Formula  Symmetry  Case  Functional  Remark  Result
tetragonal CoCd₄  I4/m, tetragonal  +0.75% biaxial strain in the (001) plane  PBEsol  -  strain normal to the (001) plane -0.679 %
VPd7  I4/mmm  -1% uniaxial strain along [110]  HISS  -  calculated band gap 0.0 eV
rhombohedral Zn₂Be₂Se₃Te  R3m, rhombohedral  -  M06-SX  -  calculated smallest direct gap 2.108 eV
Zn7S2Te5  R3m  -  r2SCAN  -  calculated band gap 0.8 eV
orthorhombic CuIrW₂  Cmmm, orthorhombic  -  PBEsol  without LO-TO splitting  highest zone-center phonon 223 cm-1
LaRh2Zn3  P6/mmm  +2% uniaxial strain along [1-100]  HSE06  -  volume 18 Å³/atom
tetragonal GaScNa₂S₄  I4̄, tetragonal  -  evGW@r2SCAN  -  calculated smallest direct gap 5.937 eV
MnCo  Pm-3m  +2.4% biaxial strain in the (110) plane  HSE06  doubtful  energy relative to the unstrained cell -8.732 meV/atom; mean in-plane stress, positive in tension 1.567 GPa
rhombohedral HgMgS₂  R3̄m, rhombohedral  +1% biaxial strain in the (0001) plane, other dimensions held  WC  -  energy relative to the unstrained cell 1.301 meV/atom; mean in-plane stress, positive in tension 0.849 GPa
trigonal RhNaK₂H₆  P3̄m1, trigonal  -  r2SCAN  -  electron effective mass 0.77 m_e
tetragonal Au₂Ir  I4/mmm, tetragonal  -  r2SCAN+SOC  -  density of states within about 0.2 eV of the Fermi level 0.692 states/eV per atom; largest spin moment on one atom 0.545 μB; largest orbital moment on one atom, in size 0.132 μB
monoclinic Al₇Co  P2/m, monoclinic  -  MACE-MPA-0 (machine-learned potential)  without LO-TO splitting  highest zone-center phonon 323 cm-1
WC-type ruthenium monoboride  -  +1.2% biaxial strain in the (11-20) plane  PET-OMAD-S (machine-learned potential)  without LO-TO splitting  highest zone-center phonon 549 cm-1
monoclinic SnNaH  P2₁/m, monoclinic  -  HSE06  -  formation energy -0.1 eV/atom
rhombohedral ZnBeS₂  R3m, rhombohedral  -0.8% biaxial strain in the (0001) plane  DD-RSH-CAM  -  calculated band gap 4.3 eV
monoclinic Al₃GaN₃As  Cm, monoclinic  -  r2SCAN  -  lattice constant a 12.33 Å; lattice constant b 3.327 Å; lattice constant c 5.819 Å; density 4.172 g/cm³; mean distance to the nearest neighbour 1.971 Å; β of the conventional cell 116.8 °
ZrPt2Zn  P4/mmm  -  PBEsol  -  bulk modulus 193 GPa
monoclinic SnMg₂SiO₆  C2/m, monoclinic  -  TPSSh  doubtful: it includes the strain energy of another functional's geometry  energy of mixing from MgSiO3 and MgSnO3 in the Cmcm structure 51.33 meV/atom
trigonal MgRaPH  P3m1, trigonal  +1% biaxial strain in the (0001) plane  r2SCAN+D3(BJ)  -  volume 23 Å³/atom
AlHfBi  P4/nmm  -  LDA  -  density of states within about 0.2 eV of the Fermi level 0.383 states/eV per atom
rhombohedral Ag₃Fe₃O₄  R3̄m, rhombohedral  on the lattice of Ag3Au3O4  PET-OMat-S (machine-learned potential)  without LO-TO splitting  highest zone-center phonon 532 cm-1
trigonal CaSrNBr  P3̄m1, trigonal  on the lattice of SrCaNI  SG4  -  static dielectric constant 20
rhombohedral AlAu₂La  R3̄m, rhombohedral  -  HSE06  -  lowest optical phonon at the zone centre (negative if imaginary) 80.32 cm⁻¹
tetragonal AgAu₃Sc₂  P4mm, tetragonal  -  HSE06  -  calculated band gap 0.0 eV
KRbCl2F2  Cmcm  -  HSE03  -  calculated band gap 4.4 eV
hexagonal TiTaSi  P6̄2m, hexagonal  -  PET-OMat-S (machine-learned potential)  -  elastic constant C44 112.4 GPa; Poisson's ratio (Hill average) 0.266; longitudinal speed of sound in a polycrystal 5.780 km/s; transverse speed of sound in a polycrystal 3.264 km/s; elastic Debye temperature 430.6 K
Ba2CuNiO4  C2/m  -2% biaxial strain in the (001) plane  SCAN0  -  largest spin moment on one atom 0.670 μB
TlTeS  P1  -  rev-vdW-DF2  -  lowest optical phonon at the zone centre (negative if imaginary) 32.16 cm⁻¹
tetragonal AlInSe₂  I4/mcm, tetragonal  -  PBEsol  -  volume 25 Å³/atom
rhombohedral ZnBe₃S₂Se₂  R3m, rhombohedral  -3% biaxial strain in the (0001) plane  mBJ  -  calculated band gap 2.2 eV
tetragonal GaPtLaAg₂  I4mm, tetragonal  on the lattice of Mg2LaPtGa  AM05  -  calculated band gap 0.0 eV
tetragonal B₂NP  P4̄m2, tetragonal  -2% uniaxial strain along [001]  GFN1-xTB (tight binding)  -  volume 9 Å³/atom